First-principles data

Crystal	Symmetry	Functional	Result
Al	-	r2SCAN, with independent particles	193 nm k value of the film 2.33; thin-film refractive index (n) at λ = 193 nm 0.15; thickness for OD 3 at 193 nm 52 nm
alpha-GaGeTe	-	r2SCAN	G-modulus 17 GPa; modulus of elasticity 41 GPa
Y4Mg3Ir2(001)	P2/m, #10	LDA	E_vac − EF 3.4 eV
LaTiO2N	I212121, #24	r2SCAN	magnetization M 0.0 μB per atom